Simulation summary

Compound  Space group  Method  Result
Co2Zn2Si  No. 164  MACE-MPA-0 (machine-learned potential)  elastic stiffness constant C44 65.34 GPa; ν_VRH 0.315; longitudinal acoustic velocity (polycrystalline average) 5.677 km/s; polycrystalline shear wave velocity 2.951 km/s; θ_D from the mean sound velocity 415.5 K
RbAlGeBr6  P312  PET-OMat-S (machine-learned potential)  elastic stiffness constant C44 5.04 GPa; ν_VRH 0.329; longitudinal acoustic velocity (polycrystalline average) 2.479 km/s; polycrystalline shear wave velocity 1.253 km/s; θ_D from the mean sound velocity 126.1 K
TiV3Mo2C3  No. 156  MACE-MPA-0 (machine-learned potential)  elastic stiffness constant C44 56.77 GPa; ν_VRH 0.338; longitudinal acoustic velocity (polycrystalline average) 7.440 km/s; polycrystalline shear wave velocity 3.677 km/s; θ_D from the mean sound velocity 539.1 K
SrLa2SnO6  No. 146  MACE-MPA-0 (machine-learned potential)  elastic stiffness constant C44 42.93 GPa; ν_VRH 0.313; longitudinal acoustic velocity (polycrystalline average) 5.170 km/s; polycrystalline shear wave velocity 2.698 km/s; θ_D from the mean sound velocity 354.5 K
Nb6Mn4CoPd  No. 139  PET-OMat-S (machine-learned potential)  elastic stiffness constant C44 49.56 GPa; ν_VRH 0.373; longitudinal acoustic velocity (polycrystalline average) 5.443 km/s; polycrystalline shear wave velocity 2.449 km/s; θ_D from the mean sound velocity 333.6 K
Zr6N  No. 162  PET-MAD-S 1.6 (machine-learned potential)  elastic stiffness constant C44 49.76 GPa; ν_VRH 0.266; longitudinal acoustic velocity (polycrystalline average) 5.196 km/s; polycrystalline shear wave velocity 2.933 km/s; θ_D from the mean sound velocity 352.9 K
Ag2Rh3Zn  No. 123  PET-OMat-S (machine-learned potential)  elastic stiffness constant C44 74.07 GPa; ν_VRH 0.347; longitudinal acoustic velocity (polycrystalline average) 4.461 km/s; polycrystalline shear wave velocity 2.159 km/s; θ_D from the mean sound velocity 291.5 K
Sn3Ge8Si  No. 156  DFT (LDA)  elastic stiffness constant C44 29.55 GPa; ν_VRH 0.278; hardness (Vickers, empirical estimate) 4.975 GPa; longitudinal acoustic velocity (polycrystalline average) 4.486 km/s; polycrystalline shear wave velocity 2.486 km/s; θ_D from the mean sound velocity 281.8 K
Pd7Pb  No. 139  PET-OMAD-S (machine-learned potential)  elastic stiffness constant C44 67.71 GPa; ν_VRH 0.380; longitudinal acoustic velocity (polycrystalline average) 4.195 km/s; polycrystalline shear wave velocity 1.847 km/s; θ_D from the mean sound velocity 249.1 K
BaAuSn2Ge  No. 107  SevenNet-l3i5 (machine-learned potential)  elastic stiffness constant C44 9.83 GPa; ω_max(Γ) of the simulation cell 150.5 1/cm; ΔE_mix vs. I4mm BaAuSn3 and I4mm BaAuGe3 5.205 meV atom⁻¹; ν_VRH 0.420; longitudinal acoustic velocity (polycrystalline average) 2.792 km/s; polycrystalline shear wave velocity 1.035 km/s
LaPt2Al2B  No. 123  MACE-MPA-0 (machine-learned potential)  elastic stiffness constant C44 50.84 GPa; ν_VRH 0.406; longitudinal acoustic velocity (polycrystalline average) 4.022 km/s; polycrystalline shear wave velocity 1.598 km/s; θ_D from the mean sound velocity 206.5 K
TaRu3Si2  P4/mmm  PET-OMat-S (machine-learned potential)  elastic stiffness constant C44 75.58 GPa; ν_VRH 0.332; longitudinal acoustic velocity (polycrystalline average) 5.767 km/s; polycrystalline shear wave velocity 2.893 km/s; θ_D from the mean sound velocity 403.8 K